Formula; Case; Functional; Remark; Result
bare Ru(0001); "reaction Ru(EtCp)2 → C14H17Ru* + H* (by C-H scission; Ru(EtCp)2 = bis(ethylcyclopentadienyl)ruthenium) at a full inhibitor layer of acetone (bound by acetone → C3H5O* + ½ H2; 4.4 per nm²), 1.57 nm² cell"; rev-vdW-DF2//r2SCAN+rVV10; "not checked against measurements; a spectator ligand has slipped on or left its metal; an unconfirmed saddle; the inhibitors move aside, over an unknown barrier"; "transition-state energy (relative to the separated reactants) 2.39 eV; activation barrier (from the adsorbed state) 3.08 eV; shift of the transition-state energy by the inhibitor (inhibited less uninhibited surface, each at its best site) 4.23 eV"
a-HfO2 (6.7 OH/nm²); "reaction O-H* + HfCp(NMe2)3 → O-Hf(C5H5)(NMe2)2* + HNMe2 (HfCp(NMe2)3 = (cyclopentadienyl)tris(dimethylamido)hafnium) at a full inhibitor layer of 1-hexyne (bound by BuCCH + OH* → C6H9* + H2O; 5.0 per nm²), surface cell area 1.19 nm²"; r2SCAN+rVV10; "not checked against measurements; from a constrained structure, not a true saddle; one patch of a glass that a learned potential made"; "transition-state energy (relative to the separated reactants) 7.00 eV; activation barrier (from the adsorbed state) 7.81 eV; shift of the transition-state energy by the inhibitor (inhibited less uninhibited surface, each at its best site) 8.73 eV"
clean rhodium (111) surface; "HfCl4 adsorbed on a full inhibitor layer of aniline (bound by aniline → C6H6N* + ½ H2; 3.0 per nm²), less one molecule per cell,, A = 0.99 nm², P = 10 Pa"; transition-state theory on r2SCAN+rVV10; "not checked against measurements; r2SCAN+rVV10's magnetism here may be an artefact; the inhibitors move aside, over an unknown barrier; with estimated vibrations"; log10 of the equilibrium fractional coverage by the intact molecule, ignoring reactions (250 °C) 0.0
bare Cu(111); "HfCl4 adsorbed on a full inhibitor layer of 1-hexene (bound by BuCHCH2 → C6H11* + ½ H2; 2.7 per nm²), less one molecule per cell,, 1.48 nm² cell"; r2SCAN+rVV10; "not checked against measurements; the inhibitors move aside, over an unknown barrier"; molecular adsorption energy (negative if bound) -1.59 eV
bare TiN(100) surface; "MoO2Cl2 adsorbed on a full inhibitor layer of 1,2-ethanedithiol (bound by ethanedithiol → C2H5S2* + ½ H2; 3.4 per nm²), A = 1.78 nm², P = 10 Pa"; transition-state theory on r2SCAN+rVV10; "not checked against measurements; the inhibitors move aside, over an unknown barrier; the reference layer relaxed to a lower form; with estimated vibrations"; log10 of the equilibrium fractional coverage by the intact molecule, ignoring reactions (400 °C) 0.0
a-MoO3 with 4.1 OH/nm² (Mo native oxide model); "reaction Ru(EtCp)2 → C14H17Ru* + H* (by C-H scission; Ru(EtCp)2 = bis(ethylcyclopentadienyl)ruthenium) at a full inhibitor layer of butylphosphonic acid (bound by BuPO3H2 + OH* → PC4H10O3* + H2O; 3.4 per nm²), surface cell area 1.46 nm²"; rev-vdW-DF2//r2SCAN+rVV10; "not checked against measurements; one patch of a glass that a learned potential made"; reaction energy (from the separated reactants to the adsorbed products) 0.42 eV
β-Si3N4(0001) with surface group densities of 6.0 nm⁻² (OH) and 6.0 nm⁻² (NH); trimethoxy(propyl)silane adsorbed, surface cell area 1.50 nm²; transition-state theory on rev-vdW-DF2//r2SCAN+rVV10; "not checked against measurements; the slab has a lower form"; "Arrhenius activation energy of molecular desorption (250 °C) 0.83 eV; log10 of the rate constant of molecular desorption in s⁻¹ (150 °C) 9.5; log10 of the rate constant of molecular desorption in s⁻¹ (250 °C) 11.4; log10 of the rate constant of molecular desorption in s⁻¹ (350 °C) 12.7"
a-Al2O3 (7.2 OH/nm²); "reaction MoCl5 → MoCl4* + Cl* at a full inhibitor layer of phenylphosphonic acid (bound by PhPO3H2 + OH* → PC6H6O3* + H2O; 3.6 per nm²), surface cell area 1.11 nm²"; HSE06-D3(BJ)//r2SCAN+rVV10; "not checked against measurements; one patch of a glass that a learned potential made; the slab has a lower form"; reaction energy (from the separated reactants to the adsorbed products) 0.75 eV
AlN(0001), with NH2 on three in four of the top Al atoms and NH3 on the rest, carrying the product of Ru(PhEt)(Et-chd) → Ru(PhEt)* + Et-chd; reaction Ru(PhEt)* + H2 → Ru(H2)* + PhEt (with the co-reactant's H-H bond parted), A = 1.00 nm², P = 10 Pa; transition-state theory on HSE06-D3(BJ)//r2SCAN+rVV10; "not checked against measurements; a higher saddle may lie on the way; a lower path may exist; the polar slab has an unscreened field; the precursor's own reaction is doubtful"; log10 of the reaction probability per collision (250 °C) -9.4
wz-CoO(0001) with 5.7 bridging OH nm⁻², as a model of the native oxide on cobalt; "reaction C4H9S* + H2O → BuSH + OH* at a full inhibitor layer of butanethiol (bound by BuSH + OH* → C4H9S* + H2O; 5.7 per nm²), surface cell area 1.40 nm²"; HSE06-D3(BJ)//r2SCAN+rVV10; "r2SCAN+rVV10 missed its lab check on layers' densities and losses; includes a rearrangement of the surface"; activation barrier (from the adsorbed state) 0.40 eV
bare Mo(110); "reaction [C6H12BO2]* + MoCl5 → Cl* + [C6H12BO2]MoCl4* at a full inhibitor layer of pinacolborane (bound by HBpin → BC6H12O2* + ½ H2; 2.6 per nm²), 1.54 nm² cell, gas at 10 Pa"; transition-state theory on optB88-vdW//r2SCAN+rVV10; "not checked against measurements; each molecule is taken to wait as the bound ion; from a constrained structure, not a true saddle; the top is only an upper limit; the top may be a constrained point on the way into the layer; with estimated vibrations"; "log10 of the reverse rate constant in s⁻¹ (400 °C) -0.6; log10 of the reaction probability per collision (400 °C) -0.7"
clean tungsten (110) surface; "reaction C6H18NSi2* → CH2* + C5H16NSi2* at a full inhibitor layer of hexamethyldisilazane (bound by SiMe3(NHSiMe3) → Si2C6H18N* + ½ H2; 2.0 per nm²), surface cell area 1.48 nm²"; r2SCAN+rVV10; "this method missed its lab check on layers' densities and losses; some of the layer's molecules broke further as it was packed; the products may lie far above their lowest places"; reaction energy (to the adsorbed products) -0.24 eV
hydroxylated monoclinic ZrO2(-111), with 4.5 bridging OH per nm²; "reaction O-H* + HfCl4 → O-HfCl3* + HCl at a full inhibitor layer of (dimethylamino)trimethylsilane (bound by SiMe3(NMe2) + H* → SiC3H9* + C2H7N; 3.0 per nm²), 1.33 nm² cell"; r2SCAN+rVV10; "not checked against measurements; from a constrained structure, not a true saddle; the top may be a constrained point on the way into the layer"; "transition-state energy (relative to the separated reactants) 1.10 eV; shift of the transition-state energy by the inhibitor (inhibited less uninhibited surface, each at its best site) 3.46 eV"
wurtzite-phase ZnO(0001) hydroxylated to a coverage of 5.6 bridge-bonded OH per nm²; "reaction HfCl4 → HfCl3* + Cl* at a full inhibitor layer of butanethiol (bound by BuSH + OH* → C4H9S* + H2O; 5.5 per nm²), less one molecule per cell,, A = 1.44 nm², P = 10 Pa"; transition-state theory on optB88-vdW//r2SCAN+rVV10; "not checked against measurements; from a constrained structure, not a true saddle; in the adsorbed product the ligand only bridges to the surface; other bonds change too; the polar slab has an unscreened field; the top may be a constrained point on the way into the layer; the top of the way in, as none of the reaction's own was located; with estimated vibrations"; "log10 of the net rate per site in s⁻¹, ignoring competing reactions (150 °C) -7.0; log10 of the net rate per site in s⁻¹, ignoring competing reactions (250 °C) -5.9; log10 of the net rate per site in s⁻¹, ignoring competing reactions (350 °C) -5.1"
bare CoSi2(111), ending in a Si-Co-Si trilayer; "reaction Hf(NMe2)4 → Hf(NMe2)3* + NMe2* (Hf(NMe2)4 = tetrakis(dimethylamido)hafnium) at a full inhibitor layer of aniline (bound by aniline → C6H6N* + H*; 3.6 per nm²), less one molecule per cell,, 1.10 nm² cell"; optB88-vdW//r2SCAN+rVV10; not checked against measurements; reaction energy (from the separated reactants to the adsorbed products) 1.16 eV
amorphous SiO2 with 4.1 OH per nm²; reaction O-H* + Ir(MeCp)(chd) → O-Ir(MeCp)(chd·H)* (Ir(MeCp)(chd) = (1,3-cyclohexadiene)(methylcyclopentadienyl)iridium), 1.45 nm² cell, gas at 10 Pa; transition-state theory on optB88-vdW//r2SCAN+rVV10; "r2SCAN+rVV10 missed its lab check on sticking probabilities; one patch of a glass that a learned potential made; the product can fall back, so it assumes a further step that takes 1 s; the saddle may be that of another motion; the slab has a lower form; with estimated vibrations"; "log10 of the net rate per site in s⁻¹, ignoring competing reactions (150 °C) -0.9; log10 of the net rate per site in s⁻¹, ignoring competing reactions (250 °C) -3.4; log10 of the net rate per site in s⁻¹, ignoring competing reactions (350 °C) -5.3; log10 of the net rate per site in s⁻¹, ignoring competing reactions (450 °C) -6.7"
(0001)-oriented 4H-SiC whose topmost Si atoms each carry one OH; "reaction Ru(PhEt)(Et-chd) → Ru(PhEt)* + Et-chd (with further changes of bonds; Ru(PhEt)(Et-chd) = (1-ethyl-1,4-cyclohexadiene)(ethylbenzene)ruthenium), surface cell area 0.98 nm²"; r2SCAN+rVV10; "this method missed its lab check on barriers; a lower path may exist; from a constrained structure, not a true saddle; on the hexagonally stacked one of this polytype's two terraces"; transition-state energy (relative to the separated reactants) 1.87 eV
a-Si2N2O with NH2, OH and NH surface densities of 1.7, 3.4 and 3.4 nm⁻²; reaction Ru(dmbd)(CO)3 → Ru(dmbd)(CO)2* + CO (Ru(dmbd)(CO)3 = tricarbonyl(2,3-dimethylbutadiene)ruthenium), A = 1.18 nm², P = 10 Pa; transition-state theory on ωB97M-V//r2SCAN+rVV10; "r2SCAN+rVV10 missed its lab check on sticking probabilities; its edge-sharing tetrahedra may be unusually reactive; one patch of a glass that a learned potential made; the slab has a lower form"; "log10 of the net rate per site in s⁻¹, ignoring competing reactions (150 °C) -12.6; log10 of the net rate per site in s⁻¹, ignoring competing reactions (250 °C) -10.5; log10 of the net rate per site in s⁻¹, ignoring competing reactions (350 °C) -9.1; log10 of the net rate per site in s⁻¹, ignoring competing reactions (450 °C) -8.0"
amorphous WO3 with 4.1 OH per nm² (a model of tungsten's native oxide); "reaction C5H13O2Si* + H* → C3H8 + C2H6O2Si* at a full inhibitor layer of trimethoxy(propyl)silane (bound by Si(nPr)(OMe)3 + H* → SiC5H13O2* + CH4O; 2.0 per nm²), 1.46 nm² cell"; transition-state theory on r2SCAN+rVV10; "this method missed its lab check on layers' densities and losses; a higher saddle may lie on the way; a lower path may exist; one patch of a glass that a learned potential made; with estimated vibrations"; "log10 of the prefactor of the forward reaction in s⁻¹ (250 °C) 12.2; log10 of the rate constant of the forward reaction in s⁻¹ (250 °C) -7.0"
clean cobalt (0001) surface; reaction Ru(EtCp)(dmpd) → Ru(EtCp)* + dmpd* (Ru(EtCp)(dmpd) = (2,4-dimethylpentadienyl)(ethylcyclopentadienyl)ruthenium), surface cell area 0.84 nm²; r2SCAN+rVV10; "this method missed its lab check on barriers; crowded by its periodic images"; transition-state energy (relative to the separated reactants) -0.68 eV
disordered RuO2 layer on Ru(0001), with 3.8 OH per nm² (a model of ruthenium's native oxide), carrying the product of O-H* + MoF6 → O-MoF5* + HF; reaction MoF5* + H2 → MoHF4* + HF, surface cell area 1.57 nm²; RPBE//r2SCAN+rVV10; "not checked against measurements; its electronic state is in doubt; one patch of a glass that a learned potential made; the precursor's own reaction is doubtful; the product isn't quite the equation's"; "reaction energy (from the separated reactants to the adsorbed products) 0.93 eV; reaction energy (from the separated reactants to the separated products) 0.92 eV"
Si(100)(2×1) saturated with one OH/H pair per dimer (all OH on one side of the row); "reaction O-H* + Hf(NMe2)4 → O-Hf(NMe2)3* + HNMe2 (Hf(NMe2)4 = tetrakis(dimethylamido)hafnium) at a full inhibitor layer of (dimethylamino)trimethylsilane (bound by SiMe3(NMe2) + H* → SiC3H9* + C2H7N; 3.4 per nm²), less one molecule per cell,, surface cell area 1.18 nm²"; r2SCAN+rVV10; not checked against measurements; "reaction energy (from the separated reactants to the adsorbed products) -1.50 eV; reaction energy (from the separated reactants to the separated products) -1.44 eV"